DFT results

Ti(N(CH3)2)3Cp adsorbed on Si-terminated C54-TiSi2(111) precovered with 13.2 H per nm², 1.82 nm² of surface per periodic cell by r²SCAN+rVV10//rev-vdW-DF2 (remark: the same calculation in rev-vdW-DF2 missed its lab check on clean surfaces; the search may have missed a lower arrangement of the layer; may include a further rebuilding of the surface; it binds differently on the clean surface) → coverage-induced change in adsorption energy from the clean surface (positive if weaker) 0.62 eV
Mo((CH3)3CN)2(N(CH3)2)2 adsorbed on Si-terminated tetragonal MoSi2(112) precovered with 2.4 N(CH3)2 per nm², 1.65 nm² of surface per periodic cell by r²SCAN+rVV10//rev-vdW-DF2 (remark: the same calculation in rev-vdW-DF2 missed its lab check on clean surfaces; it binds differently on the clean surface) → coverage-induced change in adsorption energy from the clean surface (positive if weaker) 0.79 eV
Al(CH3)3 adsorbed on Al-terminated γ-TiAl(110) precovered with 8.8 CH3 per nm², 1.37 nm² cell by RPBE//rev-vdW-DF2 (remark: the same calculation in rev-vdW-DF2 missed its lab check on clean surfaces; the surface itself rearranges; an adsorbed state may be short-lived; it may split as it lands; the layer has a lower arrangement that the search missed; the search may have missed a lower arrangement of the layer; may include a further rebuilding of the surface; the layer is metastable; it binds differently on the clean surface) → coverage-induced change in adsorption energy from the clean surface (positive if weaker) 0.30 eV
Si2Cl6 adsorbed on Ni-terminated δ-Ni2Si(100) (axes b < a < c) precovered with 13.4 Si per nm², 1.05 nm² cell by rev-vdW-DF2 (remark: this method missed its lab check on clean surfaces; it binds differently on the clean surface) → coverage-induced change in adsorption energy from the clean surface (positive if weaker) 0.50 eV